Calculated properties

Crystal	Space group	Case	Theory	Ionization potential (IP) [eV]
β-Ca3Al2N4(1 1 0) surface	-	outermost layer Ca, subsurface N, from the bulk band edges	r2SCAN meta-GGA	3.22
C8H18Cu3N12O6S2	P-1	(1-10) surface, ending in H (out of HN) over half a plane of H, N (out of HN) and H, from the bulk band edges	r²SCAN+rVV10	5.43